Mg substituting for Zn (site 3 of 3) in SrCa2Zn9 (C2/m) (1 in 27) was studied in r2SCAN meta-GGA, where its substitution energy equals 0.3 eV.

Within HSE06 hybrid DFT, neutral V(Al) (site 3 of 3) in AgAl6 intermetallic (R-3m, rhombohedral) (28-atom supercell, Ag-rich conditions) (remark: doubtful: it includes the strain energy of another functional's geometry) is found to have a formation energy of 0.8 eV.